crystal & space group & functional & result & lab value \\
\hline
ilmenite-type ZnTiO3 & R-3 & r2SCAN+U & density 5.18 g/cm³; energy above competing phases 11 meV/atom & density = 5.16 g/cm³ \\
KMoF4 & Cmcm & DFT (PBE) & density 3.31 g/cm³; energy above competing phases 71 meV/atom; cohesive energy 4.44 eV/atom & - \\
InAuY2 & Fm-3m, No. 225 & r2SCAN meta-GGA & density 8.13 g/cm³; energy above competing phases 63 meV/atom; cohesive energy 4.24 eV/atom; states at Fermi level 0.51 per eV per atom & - \\
Ni2Zr & Fd-3m, No. 227 & DFT (PBE) & density 8.19 g/cm³; energy above competing phases 53 meV/atom; cohesive energy 5.66 eV/atom; states at Fermi level 1.10 per eV per atom & - \\
alpha-RuP4 & - & DFT (PBE) & density 4.78 g/cm³; energy above competing phases 17 meV/atom; cohesive energy 4.59 eV/atom & density = 4.86 g/cm³ (r (CdP4 type), 298 K, X-ray density) \\
Be4ScC2N & P-3m1, No. 164 & r2SCAN meta-GGA & density 2.95 g/cm³; cohesive energy 5.31 eV/atom; states at Fermi level 0.08 per eV per atom & - \\
RuHfSi & Ima2, No. 46 & r2SCAN meta-GGA & density 11.00 g/cm³; energy above competing phases -105 meV/atom; cohesive energy 6.77 eV/atom; states at Fermi level 0.32 per eV per atom & - \\
rock-salt ZrSe & Fm-3m & r2SCAN meta-GGA & density 6.89 g/cm³; cohesive energy 5.27 eV/atom; states at Fermi level 0.77 per eV per atom & - \\